crystal & symmetry & theory & ε$_1$ at 633 nm & imaginary part of the dielectric function at 633 nm \\
\hline
tetragonal CoIrAl$_2$ & P4/mmm & r2SCAN & 2.1 & 16 \\
Sr6Sb2ON & Fm-3m & r2SCAN+rVV10 & 4.6 & 0.46 \\
cubic Sr$_4$Ta$_3$VO$_{12}$ & Im$\bar{3}$m & r2SCAN+U & -0.82 & 1.3 \\
cubic TiCo$_2$Zn & Fm$\bar{3}$m & r2SCAN & 7.4 & 22 \\
monoclinic Ni$_8$Si$_2$B & C2/m & r2SCAN & -3.8 & 19 \\
cubic ErRuGa$_3$ & Pm$\bar{3}$m & r2SCAN & 2.5 & 26 \\
hexagonal Hf$_3$Ni$_2$CuAl$_3$ & P$\bar{6}$2m & r2SCAN & 4.7 & 29 \\
Y2Au8Ga & Immm & r2SCAN & -9.8 & 19 \\
tetragonal CaCo$_2$AsP & I4mm & r2SCAN & 0.85 & 16 \\
orthorhombic ordered Sr$_{0.25}$Ca$_{0.75}$Si & Pmm2 & r2SCAN & 13 & 7.3 \\
tetragonal Li$_3$AuGa$_2$ & I4$_1$/amd & r2SCAN & -11 & 7.0 \\
NiSnTe4 & P2/m & r2SCAN+rVV10 & -5.4 & 21 \\
orthorhombic AuInZrTe$_3$ & Cmcm & r2SCAN+rVV10 & 10 & 21 \\
cubic TaNb$_6$Al & Pm$\bar{3}$ & r2SCAN & -7.7 & 31 \\
tetragonal CaRhPtSi$_2$ & I$\bar{4}$m2 & r2SCAN & -5.7 & 15 \\
SrFeGa3 & Pm-3m & r2SCAN & 5.1 & 28 \\
hexagonal Sc$_4$C$_2$SbS & P$\bar{6}$m2 & r2SCAN & 6.6 & 9.9 \\
tetragonal La$_2$Ni$_3$AgGe$_4$ & P$\bar{4}$m2 & r2SCAN & 1.2 & 13 \\
hexagonal CeRhPbH$_2$ & P6$_3$/mmc & r2SCAN & 3.0 & 7.6 \\
tetragonal Pd$_2$AuBi$_2$ & P4/mbm & r2SCAN & -4.1 & 24 \\
orthorhombic LaAgAl$_2$Si & Imm2 & r2SCAN & 2.7 & 18 \\
orthorhombic ErNiGe & Pnma & r2SCAN & 2.6 & 16 \\
trigonal Li$_3$CmAs$_2$ & P$\bar{3}$m1 & r2SCAN & 14 & 9.5 \\
tetragonal Ca$_5$MgAg$_4$ & P4/mmm & r2SCAN & -8.2 & 7.1 \\
SrPd2Sb2 & P21/m & r2SCAN & -6.7 & 8.0 \\
orthorhombic Y$_3$Au$_2$In$_9$ & Immm & r2SCAN & -5.4 & 28 \\
tetragonal Zr$_2$SiAsSe$_2$ & P$\bar{4}$m2 & r2SCAN+rVV10 & 7.8 & 13 \\
tetragonal La$_2$ScIn$_3$ & P4/mmm & r2SCAN & -4.0 & 20 \\
orthorhombic NiRuRh & Imm2 & r2SCAN & -33 & 40 \\
tetragonal Ag$_5$TeSe$_2$ & I4/mmm & r2SCAN+rVV10 & 3.8 & 10 \\
Li2PaPt2 & R-3m & r2SCAN & 3.2 & 17 \\
tetragonal Nb$_2$IrAu & P4/mmm & r2SCAN & -2.6 & 24 \\